BaNi2PAs (I4mm) / PBEsol / formation energy per atom: -0.76 eV atom⁻¹
zinc-blende tungsten carbide / PET-OMAD-S (machine-learned potential) / formation energy per atom: 0.54 eV atom⁻¹; vs measured: WC (P-6m2): formation enthalpy -37.7 kJ/mol, or -0.195 eV/atom (298 K)
CuNbO3 (R3c) / SevenNet-l3i5 (machine-learned potential) / formation energy per atom: -1.80 eV atom⁻¹
TaNb3As2Sb2 (Pmm2) / PBE (remark: doubtful: it includes the strain energy of another functional's geometry) / formation energy per atom: -0.33 eV atom⁻¹
Pb2PTaO6 (Amm2) / PBEsol / formation energy per atom: -1.78 eV atom⁻¹
CdIn2GeO6 (P-6m2) / PBE / formation energy per atom: -1.29 eV atom⁻¹
gallium tantalate (I41/amd) / PBE / formation energy per atom: -2.33 eV atom⁻¹
lutetium tantalate (P-4m2) / rSCAN / formation energy per atom: -3.34 eV atom⁻¹
InBiTe (P3m1) / PBE+D3 (remark: doubtful: it includes the strain energy of another functional's geometry) / formation energy per atom: -0.11 eV atom⁻¹
Hf4NbN5 (Immm) / PET-OMat-S (machine-learned potential) / formation energy per atom: -1.65 eV atom⁻¹
Zr8Al2C3N3 (P-3m1) / PW91 (remark: doubtful: it includes the strain energy of another functional's geometry) / formation energy per atom: -1.18 eV atom⁻¹
W2MoReTe8 (Pmm2) / r²SCAN+rVV10 / formation energy per atom: -0.08 eV atom⁻¹
Sr2SnTiO6 (P4/mmm), started as P4/mmm / SevenNet-l3i5 (machine-learned potential) / formation energy per atom: -2.66 eV atom⁻¹
Sn4C3Ge (R3m) / LDA / formation energy per atom: 0.83 eV atom⁻¹
CdI2-type silicon disulfide / PBE+D3(BJ) / formation energy per atom: -0.71 eV atom⁻¹; vs measured: SiS2 (Ibam): formation enthalpy -250.6 kJ/mol (298 K)
ordered Mg0.75Hg0.25Se (Pm) / PBE (remark: doubtful: it includes the strain energy of another functional's geometry) / formation energy per atom: -0.99 eV atom⁻¹